Computed values

We ran HSE06-D3(BJ)//r²SCAN+rVV10 on the reaction Mg (adatom) + Ga (top layer) → Mg (top layer) + Ga (adatom) (incorporation of an adatom) on GaN(10-10) surface without adsorbates (1.32 nm² simulation cell) (remark: not checked against measurements) and found that its energy change on incorporation (negative if favorable) is -1.05 eV.
We ran HSE06 on r²SCAN geometries on a Ga atom (neighbours O at 1.81, 1.84, 1.89 and 1.95 Å; nearest metal Zn at 2.79 Å; 4.02 Å from the defect) at an O vacancy holding one H (charge 0; as H on metal; the missing O was bonded to 1 Ga and 2 Zn; nearest metals Ga at 1.8 Å, Zn at 1.9 Å, Zn at 2.1 Å, Zn at 3.0 Å and Ga at 3.4 Å) in Ga-Zn-O in the amorphous phase (Ga:Zn at. ratio 1:2) (remark: a learned potential made the glass; this form is never the stable one in HSE06) and found that its s-projected atomic spin population (PAW sphere) is -0.001 electrons, its p-orbital spin population in the atom's PAW sphere is -0.002 electrons and its d-orbital spin population in the atom's PAW sphere is 0.001 electrons.
When gaseous FeCp(OH) (name: (cyclopentadienyl)(hydroxo)iron) is calculated with ωB97M-V//ωB97X-D3(BJ) (remark: spin-contaminated), the C 2p weight in the hole orbital created by vertical ionization is 74 %, the Fe 3d weight in the hole orbital created by vertical ionization is 16 %, the O 2p weight in the hole orbital created by vertical ionization is 8 % and the rms radius of the hole orbital for vertical ionization is 1.9 angstrom.
We ran r²SCAN ΔSCF on r²SCAN+rVV10 geometries on a surface Rh atom (bonded to 9 Rh, and to Co of the adsorbate; level with the adsorbate-free surface's top heavy atom) beside intact adsorbed CoCp(CO)2 on bare Rh(111) (coverage 1.01 per nm²) (remark: its lab check passed, but had no case like this; at best metastable, as a reacted form is lower) and found that its Rh 3d5/2 XPS peak position on a Fermi-referenced binding-energy scale calibrated with one measured line is 306.90 eV, its Rh 3d5/2 binding energy shift relative to the substrate peak is -0.32 eV, its initial-state Rh 3d5/2 chemical shift referenced to the substrate signal is -0.36 eV and its Rh 3d5/2 core-level shift from the substrate line (final-state part only) is 0.04 eV.
We ran HSE06-D3(BJ)//r²SCAN+rVV10 on the etch step (*Si)SiI3 + I(g) → *Si• + SiI4(g) (I• breaking the last Si-Si back bond) on Si(111) terminated with one H per outermost Si atom (in-plane supercell area: 1.15 nm2) (remark: this method missed its lab check on barriers; a lower path may exist; its electronic state is in doubt; semilocal DFT tends to lower or remove radicals' barriers; without the halogen atom's spin-orbit coupling) and found that its transition state energy with respect to the separated reactants is 0.73 eV.
When an O atom (of a hydroxyl; neighbours Ga at 1.94 Å (which has 5 O), Zn at 2.03 Å (4 O); H at 0.968 Å; 0.97 Å from the defect) at interstitial H (charge +1; as a hydroxyl; nearest metals Ga at 2.5 Å, Zn at 2.5 Å, Zn at 2.6 Å, Zn at 2.7 Å and In at 2.8 Å) in a-In–Ga–Zn–O with cation ratio In:Ga:Zn = 1:1:4 is calculated with r²SCAN with half a core hole (remark: such values missed their lab check; a learned potential made the glass), the defect-induced shift of the same atom's O K-edge onset is 2.01 eV and the E_centroid(with defect) − E_centroid(without defect) for the same atom's O K-edge absorption is 1.20 eV.
We ran r²SCAN+rVV10 on atomic F adsorbed on amorphous Si2N2O with 1.7 NH2, 3.4 OH and 3.4 NH per nm² (adsorbate loading of 0.85 per nm²) (remark: one small patch, and a learned potential made the glass; the surface is metastable, as it has a lower form; a bond of the surface opens) and found that its Q_Bader(adsorbate), net is -0.88 e, its shift in the local vacuum level above the surface upon adsorption is 0.18 eV and its magnitude of the net Hirshfeld spin moment on the adsorbate is 0.00 Bohr magnetons.
When polar orthorhombic (Pca21) Hf0.5Zr0.5O2 with Sb on 12.5% of the cation sites and compensating vacancies on 3.12% of the O sites (stress-free, one quasi-random Hf14Zr14Sb4O62 cell, single domain, axis 1 the long one and 3 along the polarization as counted from fluorite) is calculated with DFT-LDA (remark: not checked against measurements; functionals disagree widely), the substrate-clamped piezoelectric response d33,f along c is -4.92 pm/V.
We ran ωB97M-V/SMD//B3LYP-D4 on hydrolysis of the Ge–O bond in the GeO2 cluster model Ge(OGeH3)(OH)2-OGeH3 by H2O in aqueous solution (pure water, 3 explicit water molecules added, via the associative pathway) (remark: this method missed its lab check) and found that its electronic energy of INT3 (adduct) relative to the separated reactants is -26.0 kJ/mol, its ΔE_elec of TS4 (Ge–O cleavage) vs. separated reactants is -22.8 kJ/mol and its relative electronic energy of the product complex (separated reactants set to zero) is -34.6 kJ/mol.
We ran r²SCAN on the C–H complex (C_Si–H_i) in β-Si3N4 (spin-polarized, total moment 1 μB at charge state 0 and 0 μB at charge state -1, not the lowest-energy structure but a metastable one at charge state -1) (remark: one charge is never the lowest (negative U); it has rearranged away from the named sites) and found that its mass-weighted displacement ΔQ between charge states 0 and -1 is 3.30 amu^½ Å and its ΔR_max between charge states 0 and -1 is 0.54 angstrom.
When the splitting of a free SbFCl2 molecule into neutral SbCl2 and F fragments is calculated with r²SCAN-D4//ωB97X-D3(BJ) (remark: not checked against measurements), the BDE(0 K) is 4.63 eV.
We ran HSE on Sn substitutional at the Mo site of freestanding single-layer 2H-MoS2 (remark: such sites, shapes and spins missed their lab check) and found that its minimum Sn–S distance for defect charge +1 is 2.53 angstrom, its QB(Sn) at q = +1 is 1.62 e, its minimum Sn–S distance for defect charge 0 is 2.50 angstrom, its QB(Sn) at q = 0 is 1.65 e, its total spin moment, charge state -1 is 1 Bohr magnetons and its minimum Sn–S distance for defect charge -1 is 2.48 angstrom.
When near-interfacial oxygen vacancy in the Al2O3/Ge(001) system (0.4 Å into the amorphous Al2O3 from interface 1, the upper (001) face of Ge against Al2O3, total charge 0, reaction: among the atoms of the O vacancy + H2, a step that breaks Ge-H, Ge-H and Al-O and forms Ge-H, Ge-H, Ge-O, O-Al, Al-O and Al-H) is calculated with HISS (remark: one path at one site in one model; a more direct path may be much lower; not checked against measurements), the forward barrier height is 1.60 eV and the backward barrier is 0.84 eV.
When the fcc Cu(111) / L12 Al3Zr(111) junction (listed from the bottom up, matched at 16:3 surface cells, strained by up to 0.5%, each crystal's close-packed rows turned from the last one's by 30°) is calculated with GGA-PBEsol (remark: the same calculation in r2SCAN missed its lab check; an idealized interface), the Cu/Al3Zr work of adhesion, Cu lower and Al3Zr upper is 2.65 J/m².
When the reaction Ru(tmm)(CO)3 → Ru(tmm)(CO)2* + CO* (Ru(tmm)(CO)3 = tricarbonyl(trimethylenemethane)ruthenium) at a full inhibitor layer of (dimethylamino)trimethylsilane (bound by SiMe3(NMe2) → SiC5H14N* + ½ H2; 1.8 per nm²) on bare Pt(111) (1.67 nm² cell) is calculated with optB88-vdW//r²SCAN+rVV10 (remark: not checked against measurements; the inhibitors move aside, over an unknown barrier; the top may be a constrained point on the way into the layer), the ETS relative to the separated reactants is 0.44 eV and the change in transition-state energy on inhibition, inhibited minus uninhibited, most favourable site on each surface is 3.47 eV.
We ran r²SCAN on interstitial O in rutile SnO2 (space group P42/mnm) (in its lowest form at each charge) (remark: not checked against measurements) and found that its charge-state +1 relaxation volume, Fermi level pinned to the valence band edge is 8.5 Å³ and its defect relaxation volume in charge state +1 at EF = E_CBM is 17.0 Å³.